Compound  Space group  Case  Method  Remark  Result
bare (-111) surface of monoclinic ZrO2  -  surface O atom (bonded to 2 Zr, and to Si of the adsorbate; level with the adsorbate-free surface's top heavy atom) beside intact adsorbed SiCl4, coverage 0.75 × 10¹⁴ cm⁻²  r2SCAN+rVV10  at best metastable, as a reacted form is lower  distance from O to its nearest bonded Zr neighbour 2.14 angstrom; largest bond length d(O–Zr) 2.19 angstrom; interatomic distance of the O-Si bond (substrate to adsorbate) 1.68 angstrom
RhAl  Pm-3m  V migration by the vacancy mechanism, on Al's site, paired with a vacancy of Al, rich limits set by the pure elements or spontaneous vacancies, ignoring other compounds  PBEsol on r2SCAN geometries  the same calculation in r2SCAN missed its lab check; diffusion in real samples may be far faster  activation energy for diffusion including vacancy formation in the rhodium-rich limit 2.88 eV; activation energy for diffusion including vacancy formation in the aluminum-rich limit 4.82 eV
a-SiO2 bearing 4.1 Si–CH3 groups per nm²  -  one impact of a neutral 25 eV Ar atom, incident along the normal, on a line that passes 0.98 Å from H 1.2 Å above the top and 1.54 Å from H 1.4 Å above the top, slab at 0 K  r2SCAN molecular dynamics  one trajectory, not a mean; a learned potential made the glass  max. Ar depth relative to the highest host atom (positive below, negative above) 3.87 angstrom; closest-approach distance r_min of the projectile to any carbon atom 2.10 angstrom; closest-approach distance r_min of the projectile to any hydrogen atom 1.81 angstrom; closest-approach distance r_min of the projectile to any oxygen atom 2.28 angstrom; closest-approach distance r_min of the projectile to any silicon atom 1.87 angstrom
c-BP  -  interstitial Mn  r2SCAN with HSE06 band edges  a lower state may be missing; less sure for a partly filled d or f shell  charge-state transition level (0/+) referenced to the VBM 0.84 eV; charge-state transition level (0/+) under the CBM 1.12 eV; charge-state transition level (-/0) referenced to the VBM 1.50 eV; charge-state transition level (-/0) under the CBM 0.46 eV